Formula, Symmetry, Case, Functional, Remark, Result
neutral Si atom interacting with a neutral Ir atom in vacuum, -, "lowest electronic state found, head-on collision, by centre-of-mass energy", scalar-relativistic r2SCAN, not checked against measurements, distance of closest approach at 1000 eV 0.570 Å; distance of closest approach at 3000 eV 0.3998 Å
gas-phase reaction Sc(OEt)3 + H2O → Sc(OH)(OEt)2 + EtOH, -, -, PBE0-D3(BJ), -, "imaginary frequency of the transition state (absolute value) 888 cm⁻¹; r‡(O···H), breaking 1.202 Å; r‡(Sc···O), breaking 2.081 Å; O-H distance of the forming bond at the TS 1.226 Å; Sc-O distance of the forming bond at the TS 2.116 Å"
neutral Re atom interacting with a neutral Hg atom in vacuum, -, "lowest electronic state found, relative to the separate atoms", scalar-relativistic ωB97M-V, not checked against measurements, interaction potential at an internuclear distance of 1 Å 334.5 eV; interaction potential at an internuclear distance of 1.1 Å 211.1 eV
α-cristobalite SiO2(101) with 4.9 single silanols per nm², -, "band of the O-H stretch of hydrogen-bonded OH bonded to Si (one mode per cell) at the reacting site before the step Hf-O-H* + SiH3(NiPr2) → Hf-O-SiH3* + HNiPr2 (earlier: HfCl4 binds at O-H and loses Cl as HCl, then H2O replaces the grafted group's Cl with OH, releasing HCl (three times)), 1.6 nm² cell", PBEsol, -, ⟨d⟩ of the stretching bonds 1.002 Å
an isolated pair of neutral Mg and Ru atoms, -, "lowest electronic state found, relative to the separate atoms", scalar-relativistic LDA, not checked against measurements, interaction potential at an internuclear distance of 1.8 Å 1.042 eV; interaction potential at an internuclear distance of 2 Å -0.785 eV; interaction potential at an internuclear distance of 2.2 Å -1.406 eV; interaction potential at an internuclear distance of 2.4 Å -1.391 eV
orthorhombic Ta3N5, -, "substitutional As on the N site, on the 8f site with 4 Ta neighbours at a mean 2.12 Å", HSE06, this charge state isn't settled, "r_min(As–N), charge state q = +3 1.93 Å; Δr(As) from the lattice site, q = +3 2.24 Å; r_min(As–N), charge state q = 0 1.99 Å; Δr(As) from the lattice site, q = 0 2.07 Å"
zincblende Ge0.5Si0.5, F-43m, "interstitial Ni, ordered model, neutral, 1e20 defects/cm³", HSE06 (partly with r2SCAN force constants) + T-matrix and Boltzmann transport, "the same calculation in r2SCAN missed its lab check; the real, disordered material conducts heat much less well; rough, as an atom is too loosely held to be harmonic", κph at 300 K for a 20 nm phonon-boundary scattering length 8.34 W/(m·K); κph at 300 K for a 100 nm phonon-boundary scattering length 17.7 W/(m·K); κph at 300 K for a 1000 nm phonon-boundary scattering length 33.3 W/(m·K)
"Cr2O3 (01-12) surface, no adsorbates", -, "top Cr atom (originally bonded to 5 O) carrying 1 HCOO (the surface has 1 H on its O atoms), 1.32 nm² cell", r2SCAN+rVV10, -, Bader atomic charge of Cr 1.86 e; summed ligand Bader charge -0.70 e; outward atomic displacement of Cr 0.12 Å; minimum Cr-surface bond length 1.90 Å; number of surface bonds retained by the Cr atom 5
gaseous bismuth trichloride (BiCl3), -, "Bi atom (bonded to 3 Cl), isolated molecule", r2SCAN ΔSCF on r2SCAN+rVV10 geometries, "its lab check passed, but lacked some of these elements", core-level Bi 4f7/2 binding-energy shift (relative to Bi bonded to 3 C in gaseous BiMe3) 3.31 eV; initial-state part of the Bi 4f7/2 shift (relative to Bi bonded to 3 C in gaseous BiMe3) 3.16 eV; final-state (screening) part of the Bi 4f7/2 shift (relative to Bi bonded to 3 C in gaseous BiMe3) 0.15 eV
InGaZnO4, P2/m, "vanadium (V, which isn't a vacancy) on Ga's site, Ga and Zn ordered in rows, charge +2", r2SCAN, -, "Q_O (Bader, single atom at r = 1.7 Å from the defect centre) -1.07 e; average Bader charge of 3 O atoms 1.8 Å from the defect center -1.14 e; Q_O (Bader, single atom at r = 2.2 Å from the defect centre) -1.28 e; average Bader charge of 3 Ga atoms 3.3 Å from the defect center 1.92 e; Q_Zn (Bader, single atom at r = 3.3 Å from the defect centre) 1.32 e; average Bader charge of 5 Zn atoms 3.4 Å from the defect center 1.34 e"
gaseous Pt(CO)2(CNMe)⁻, -, "doublet, anion of: dicarbonyl(methyl isocyanide)platinum", ωB97X-D3(BJ), -, shortest Pt–C bond length (central atom to ligand) 1.894 Å; center-to-ligand d_max(Pt–C) 1.953 Å; θ_min(C–Pt–C) 118 degrees; widest angle at platinum between two Pt–C bonds 124 degrees
amorphous In-Ga-Zn oxide (In:Ga:Zn = 2:1:1), -, "O atom (neighbours Ga at 1.82 Å (which has 4 O), In at 2.08 Å (5 O), In at 2.23 Å (6 O); 3.39 Å from the defect) at an O vacancy (charge 0; the missing O was bonded to 3 In and 1 Zn; nearest metals Zn at 1.7 Å, In at 1.8 Å, In at 2.2 Å, In at 2.6 Å and Zn at 3.5 Å), 1 eV broadening, energy scale calibrated to ZnO's measured peak", r2SCAN with a full core hole, not checked against measurements; a learned potential made the glass, O K-edge absorption cross section at the 1st of 2 peaks 1.01 Mb; O K-edge XAS peak cross-section (peak 2 of 2) 0.88 Mb